{"compound": "amorphous SiO₂ with 4.1 OH per 100 Å² of surface", "system": "reaction O-H* + Ru(EtCp)(dmpd) → O-Ru(EtCp)* + Hdmpd (Ru(EtCp)(dmpd) = (2,4-dimethylpentadienyl)(ethylcyclopentadienyl)ruthenium) at a full inhibitor layer of (dimethylamino)trimethylsilane (bound by SiMe3(NMe2) + H* → SiC3H9* + C2H7N; 2.8 per nm²), less one molecule per cell,, lateral cell area: 1.45 nm²", "method": "r²SCAN+rVV10", "remark": "one patch of a glass that a learned potential made; the slab has a lower form", "interatomic distance between the reacting hydrogen and carbon atoms at the transition state [Å]": 1.49, "interatomic distance between the reacting ruthenium and oxygen atoms at the transition state [Å]": 2.24, "interatomic distance between the reacting oxygen and hydrogen atoms at the transition state [Å]": 1.15, "minimum reacting Ru-C separation at the transition state among 5 [Å]": 2.15, "longest of 5 reacting Ru–C distances in the TS geometry [Å]": 3.47}